Simulation summary

SevenNet-0 (machine-learned potential) gives FeAlSi₂ (space group Cmcm, orthorhombic) a ΔH_f of -0.4 eV atom⁻¹.
hybrid DFT (HSE06) gives HgAt₂ (space group I4̄2d, tetragonal) a ΔH_f of -0.7 eV atom⁻¹.
PET-OMat-S+D3(BJ) (machine-learned potential) predicts that ordered Cd₀.₆₂₅Hg₀.₃₇₅S (space group P3m1, trigonal) has a ΔH_f of -0.5 eV atom⁻¹.
hybrid DFT (HSE06) gives YGeTaO6 (space group P312) (remark: doubtful: it includes the strain energy of another functional's geometry) a ΔH_f of -2.8 eV atom⁻¹.
DFT-LDA predicts that ordered TlAlSe₁.₅Te₀.₅ (space group Pm, monoclinic) (remark: doubtful: it includes the strain energy of another functional's geometry) has a ΔH_f of -0.4 eV atom⁻¹.
optB88-vdW gives NaSrLaBr₆ (space group P3, trigonal) (remark: doubtful: it includes the strain energy of another functional's geometry) a ΔH_f of -2.6 eV atom⁻¹.
SCAN+rVV10 gives MgGeSe₂ (space group P4/mmm, tetragonal) a ΔH_f of -0.8 eV atom⁻¹.
DFT (r2SCAN) predicts that ZrFeRh4 (space group F-43m) has a ΔH_f of -0.3 eV atom⁻¹.
MACE-MPA-0 (machine-learned potential) gives Pb2CPNIBr (space group Pm) a ΔH_f of -0.3 eV atom⁻¹.
OFR2 gives SrPdAl₃ (space group I4mm, tetragonal) a ΔH_f of -0.6 eV atom⁻¹.
AM05 predicts that Ni₆Ge₂Si (space group P6̄2m, hexagonal) (remark: doubtful: it includes the strain energy of another functional's geometry) has a ΔH_f of -0.5 eV atom⁻¹.
PBEsol+D3(BJ) predicts that PbBi₂O₄ (space group C2/m, monoclinic) (remark: doubtful: it includes the strain energy of another functional's geometry) has a ΔH_f of -1.1 eV atom⁻¹.
DFT (r2SCAN) gives La₃RuGa (space group Fmmm, orthorhombic) a ΔH_f of -0.4 eV atom⁻¹.
DFT-LDA gives sodium carbodiimide (space group C2/m, monoclinic) (remark: doubtful: it includes the strain energy of another functional's geometry) a ΔH_f of -0.6 eV atom⁻¹.
r2SCAN+rVV10 predicts that Mg₂Zr₂PdPtIn₂ (space group P4̄m2, tetragonal) (remark: doubtful: it includes the strain energy of another functional's geometry) has a ΔH_f of -0.6 eV atom⁻¹.
hybrid DFT (HSE06) gives InAl4BAs6 (space group P3m1) (remark: doubtful: it includes the strain energy of another functional's geometry) a ΔH_f of -0.4 eV atom⁻¹.
DFT (PBEsol) predicts that V₅Ge (space group Cmmm, orthorhombic) has a ΔH_f of -0.2 eV atom⁻¹.
DFT (r2SCAN) predicts that Ga₂AlTe₄ (space group Aem2, orthorhombic) (remark: doubtful: it includes the strain energy of another functional's geometry) has a ΔH_f of -0.3 eV atom⁻¹.
AM05 gives silver indium disulfide (space group Ama2, orthorhombic) (remark: doubtful: it includes the strain energy of another functional's geometry) a ΔH_f of -0.4 eV atom⁻¹.
WC gives AuCuIn2O2Se2 (space group P-4m2) (remark: doubtful: it includes the strain energy of another functional's geometry) a ΔH_f of -0.6 eV atom⁻¹.
DFT (r2SCAN) predicts that Ca₂CoCuN₂ (space group Pmmm, orthorhombic) has a ΔH_f of -0.7 eV atom⁻¹.
vdW-DF-C09 gives In4TeS3 (space group P21) (remark: doubtful: it includes the strain energy of another functional's geometry) a ΔH_f of -0.5 eV atom⁻¹.
OFR2 predicts that ScAuGa (space group P6̄m2, hexagonal) has a ΔH_f of -0.8 eV atom⁻¹.
SevenNet-0 (machine-learned potential) predicts that Ga₇P₅Sb₂ (space group R3m, rhombohedral) has a ΔH_f of -0.3 eV atom⁻¹.